Computed values

Within r2SCAN, monoclinic K₄P₂O₆·4H₂O in Cc is found to have an E(VB) − E(VB−1) of 0.00 eV. Within r2SCAN+rVV10, triclinic C₃₂H₃₀N₂O₈ in P1 is found to have an E(VB) − E(VB−1) of 0.29 eV. Ru2ZrSi in Fm-3m was studied in r2SCAN, where its E(VB) − E(VB−1) equals 0.00 eV. cubic SrZrF₆ in Fm-3m was studied in r2SCAN, where its E(VB) − E(VB−1) equals 0.00 eV.